DFT (r2SCAN) gives the (1 1 1) TaHoCa$_{2}$O$_{6}$ surface in P2$_{1}$/c a specific surface energy of 1.32 J m⁻². DFT (r2SCAN) gives the (001) surface of Pt8Si2B in C2/m a specific surface energy of 1.65 J m⁻². r2SCAN+rVV10 predicts that the (1 0 0) Hg$_{3}$MgSe$_{4}$ surface in P$\bar{4}$3m has a specific surface energy of 0.27 J m⁻². DFT (r2SCAN) gives the (10$\bar{1}$7) Tb$_{2}$CTe surface in R$\bar{3}$m a specific surface energy of 0.81 J m⁻². DFT (r2SCAN) predicts that the (1 0 3) Sc$_{3}$As$_{2}$S surface in Immm has a specific surface energy of 0.69 J m⁻². DFT (r2SCAN) predicts that the (1 0 0) Zr$_{2}$BaO$_{5}$ surface in C2/m has a specific surface energy of 0.98 J m⁻². DFT (r2SCAN) predicts that the (11-20) surface of Li3MgZn in R3m (remark: perhaps lowered by a distortion) has a specific surface energy of 0.66 J m⁻². DFT (r2SCAN) gives the (001) surface of Hf2ZrN4 in Cmcm a specific surface energy of 1.57 J m⁻². DFT (r2SCAN) gives the (110) surface of Tm6Cu16Al7 in Fm-3m a specific surface energy of 1.56 J m⁻². r2SCAN+rVV10 gives the (1 0 0) surface plane of As$_{2}$Se$_{3}$ (arsenic triselenide) in Pnma a specific surface energy of 0.20 J m⁻². r2SCAN+rVV10 predicts that the (2 1 0) surface plane of InTe (indium monotelluride) in Pm$\bar{3}$m (remark: perhaps lowered by a distortion) has a specific surface energy of 0.14 J m⁻². DFT (r2SCAN) gives the (1 1 3) Pd$_{12}$ZrLa$_{3}$ surface in P4/mmm a specific surface energy of 1.41 J m⁻². DFT (r2SCAN) gives the (1 0 0) AlIn$_{3}$As$_{4}$ surface in P$\bar{4}$3m a specific surface energy of 0.80 J m⁻². DFT (r2SCAN) predicts that the (2 1 1) surface plane of Au$_{2}$S (gold(I) sulfide) in Pn$\bar{3}$m has a specific surface energy of 0.55 J m⁻². r2SCAN+rVV10 gives the (01$\bar{1}$2) Mo$_{4}$Nb$_{3}$Ti$_{2}$ surface in P$\bar{3}$m1 a specific surface energy of 3.00 J m⁻². DFT (r2SCAN) gives the (010) surface of Ba5Bi2O2 in Ima2 a specific surface energy of 0.48 J m⁻². DFT (r2SCAN) gives the (110) K2S2Zn surface in No. 72 a specific surface energy of 0.30 J m⁻². DFT (r2SCAN) gives the (2 0 1) Ga$_{6}$AgCa surface in P4/mmm a specific surface energy of 0.78 J m⁻². DFT (r2SCAN) predicts that the (1 2 1) ZnCo$_{4}$ surface in I4/m has a specific surface energy of 2.02 J m⁻². DFT (r2SCAN) predicts that the (1 1 1) Pd$_{13}$Fe$_{3}$ surface in Amm2 has a specific surface energy of 1.55 J m⁻². DFT (r2SCAN) predicts that the (101) surface of Mg4TeSe2S in I-42m has a specific surface energy of 0.64 J m⁻². DFT (r2SCAN) gives the (3 1 $\bar{2}$) Ti$_{2}$Sc$_{3}$N$_{4}$ surface in C2/m a specific surface energy of 1.47 J m⁻². DFT (r2SCAN) gives the (010) surface of TiMoB in Cmcm a specific surface energy of 2.75 J m⁻². DFT (r2SCAN) predicts that the (0 0 1) In$_{3}$ZrMg$_{2}$ surface in P4/mmm has a specific surface energy of 0.73 J m⁻². DFT (r2SCAN) predicts that the (1 1 1) surface plane of CrUO$_{4}$ (chromium uranate) in Pbcn has a specific surface energy of 1.25 J m⁻². DFT (r2SCAN) predicts that the (110) surface of beta-Y2Si2O7 in C2/m has a specific surface energy of 1.12 J m⁻². DFT (r2SCAN) gives the (1 0 $\bar{1}$) TiHf$_{7}$O$_{16}$ surface in P1 a specific surface energy of 1.38 J m⁻². DFT (r2SCAN) predicts that the (1 1 2) AlIn$_{2}$Sb$_{3}$ surface in I$\bar{4}$m2 has a specific surface energy of 0.62 J m⁻². DFT (r2SCAN) predicts that the (2-1-12) surface of GaSiO3 in P-31m has a specific surface energy of 1.30 J m⁻². DFT (r2SCAN) predicts that the (0 0 1) GaNb$_{4}$C$_{2}$ surface in Cmcm has a specific surface energy of 2.37 J m⁻². DFT (r2SCAN) gives the (221) surface of Nd3GaO6 in Cmc21 (remark: may be polar) a specific surface energy of 1.15 J m⁻². r2SCAN+rVV10 gives the (10$\bar{1}$0) AgErTe$_{2}$ surface in P3m1 a specific surface energy of 0.52 J m⁻².